Computed values

rev-vdW-DF2 predicts that RuF4/RuAl(100) (Al termination, CH3 precoverage 5.6 nm⁻²) (surface cell area 1.07 nm²) (remark: the layer rearranges into a higher form than its reference, and a lower one may exist) has a nearest surface Al distance from adsorbate Ru of 2.64 angstrom, a shortest bond from adsorbate Ru to surface Ru of 2.99 angstrom, a nearest surface Al distance from adsorbate F of 1.78 angstrom and a maximum Ru-F bond length within the adsorbate of 2.09 angstrom.